Calculated properties

Formula & Space group & Functional & Result & lab value \\
\hline
BaO & Amm2 & DFT (r2SCAN) & density 4.26 g/cm³; cohesive energy 4.85 eV/atom & BaO (Fm-3m): cohesive energy 5.09 eV per atom (298 K, standard enthalpy of atomisation); BaO (rock salt, Fm-3m): density 5.992 g/cm³ (298 K, X-ray density) \\
Fe3 Li2 Te6 Y1 & P-31m, no. 162 & DFT (r2SCAN) & volume 24.8 Å³ per atom & - \\